antiperovskite Ca3GeN
functional: r²SCAN
ħω_p (intraband, unscreened): 2.92 eV
lowest volume plasmon energy Ep: 6.59 eV
opaque-surface solar absorptance α_sol: 68 %
light transmittance τv of a 10 nm layer: 81 %
average interband ε₂ between 800 and 2500 nm: 9.7

CuMg8Zn4 (space group I4/m, no. 87)
functional: r²SCAN
bulk modulus B0: 49 GPa

MgSbY (space group I4/mmm, no. 139)
functional: r2SCAN+rVV10
reflectance trough wavelength: 600 nm
minimum reflectance of the dip: 35 %

HfP2Sc (space group I41/amd, no. 141)
functional: r²SCAN
electric field gradient Vzz at Sc: 0.69 ×10²¹ V/m²
EFG asymmetry parameter η at the Sc site: 0.00
magnitude of the Sc quadrupole coupling constant: 3.66 MHz
highest nuclear quadrupole resonance frequency of scandium: 0.785 MHz
electric field gradient Vzz at Hf: -1.40 ×10²¹ V/m²
EFG asymmetry parameter η at the Hf site: 0.00